Computed values

formula & space group & method & remark & energy of mixing from CaSiO3 and CaGeO3 in the Pm-3m structure [meV/atom] \\
\hline
ordered CaSi$_{0.5}$Ge$_{0.5}$O$_{3}$ & Fm-3m & HSE06 & doubtful: it includes the strain energy of another functional's geometry & 0.938 \\